First-principles data

HSE06 gives a Pt-for-Zn substitution in rhombohedral ZnInGaO4 [#160] (remark: spin-orbit coupling matters here, and is left out; less sure for a partly filled d or f shell; the host's gap may be too narrow) a transition level above valence band (+2/+1) of 1.22 eV, a transition level below conduction band (+2/+1) of 1.81 eV, a transition level above valence band (+1/0) of 2.13 eV and a transition level below conduction band (+1/0) of 0.91 eV.
PBEsol at r2SCAN's lattice predicts that interstitial H next to interstitial O in alpha-quartz SiO2 [P3221] (charge +1, C1 symmetry, local vibrational mode: the highest of 3, mainly a stretch of O-H) (remark: rough, as the stretch pulls hard on its neighbours) has a harmonic wavenumber of 2926 cm-1.